Computed values

zinc-blende carborundum, manganese at the silicon position, 3C polytype, charge state 0, S = 3/2, approximately Cs symmetry
functional: DD-PBE0 on HSE06 geometries
integrated spin density summed over all C sites: -0.31 electrons
integrated spin density summed over all Mn sites: 3.11 electrons
integrated spin density summed over all Si sites: 0.20 electrons

C in Fd-3m, Na on C's site, charge -1, spin 1, about C2v symmetry
functional: PBEsol on HSE06 geometries
remark: not a gapped ground state in this method
integrated spin density summed over all C sites: 1.89 electrons
integrated spin density summed over all Na sites: 0.11 electrons

beta-Ga2O3 in C2/m, C on O's site next to Fe on Ga's site, charge +3, spin 2, on the Ga site with 6 O at a mean 2.00 Å and the O site with 3 Ga at a mean 1.87 Å, about Cs symmetry
functional: PBEsol on HSE06 geometries
integrated spin density summed over all C sites: 0.00 electrons
integrated spin density summed over all Fe sites: 3.44 electrons
integrated spin density summed over all Ga sites: 0.09 electrons
integrated spin density summed over all O sites: 0.47 electrons

monoclinic hafnium(IV) oxide in No. 14, pair made of an interstitial copper atom and carbon at the oxygen position, S = 1/2 center of charge 0 and roughly C1 symmetry, on the O site coordinated by 4 Hf at 2.20 Å on average
functional: hybrid DFT (HSE06)
integrated spin density summed over all C sites: 0.62 electrons
integrated spin density summed over all Cu sites: 0.11 electrons
integrated spin density summed over all Hf sites: 0.10 electrons
integrated spin density summed over all O sites: 0.17 electrons